| Formula | Space group | Method | Remark | Net moment [μB per atom] |
|---|---|---|---|---|
| tetragonal NaHf20Al5Te10 (sodium hafnium aluminum telluride) | P4/m | r2SCAN+rVV10 | - | 0.00 |
| AgC12As4N12F31 | P1 | HSE06+D3 | - | 0.00 |
| monoclinic BiP9 (bismuth phosphide) | P2_1 | hybrid DFT (HSE06) | - | 0.00 |
| hexagonal ScNbFeAl3 intermetallic | P6_3mc | DFT (r2SCAN) | - | 0.00 |
| Cu3NiO6 | P-3m1 | DFT (r2SCAN) | - | 0.10 |
| tetragonal CsTb7Ni4Cu12Si14Bi2 | P4/mmm | DFT (r2SCAN) | 4f moments left out | 0.00 |
| beta-MoGe2 | I4/mmm | DFT (r2SCAN) | - | 0.00 |
| hexagonal Ti4Nb2CdB10S2 | P-6m2 | DFT (r2SCAN) | - | 0.00 |
| BaY2O4 | Pmmn | r2SCAN+rVV10 | - | 0.00 |
| tetragonal BiOSe | I4/mmm | DFT (r2SCAN) | - | 0.00 |
| orthorhombic KVO3·H2O | Pnma | DFT (r2SCAN) | - | 0.00 |
| RbSr2La2BiCu3O10 | P-1 | DFT (r2SCAN) | - | 0.00 |